compound & symmetry & case & functional & result & measured \\
\hline
Ac₂NiTcO₆ & P2/c, No. 13 & double counting: following, kelvin: 600 & PBEsol+DMFT at 600 K & relative spectral weight of the magnetic ions at the poorer edge of that gap 53 % & - \\
CsIClF3 & Immm & - & r²SCAN+rVV10 & calculated band gap Eg 2.61 eV & - \\
sodium tetrafluoroferrate (NaFeF₄) & R-3, No. 148 & - & r2SCAN meta-GGA & enthalpy of formation -2.75 eV atom⁻¹ & - \\
pyrite-type palladium diarsenide & - & - & r2SCAN meta-GGA & density ρ 7.77 g/cm^3; energy above the convex hull of competing phases -102 meV atom⁻¹; cohesive energy (E_coh) 3.62 eV atom⁻¹; D(EF) 0.14 per eV per atom & density 7.935 g/cm³ (pyrite, 298 K) \\